Sb2Si3S6 in I-43m by a fit to the RPA's screening (on r2SCAN's bands) → screening wave vector 1.22 Å⁻¹
Ti2Fe3Sb in P-3m1 by r²SCAN → largest atom-resolved magnetic moment 2.50 μB, saturation magnetization 0.58 T, modulus of the electron spin polarization P(EF) 24 %, ferromagnetic stabilization energy relative to the lowest competing magnetic order 13 meV per magnetic atom
LuMnSi in Pnma by r²SCAN → net spin moment 0.0 μB/atom
Sr3Y2Si3 in Fmm2 by r²SCAN → V/N 29 Å³/atom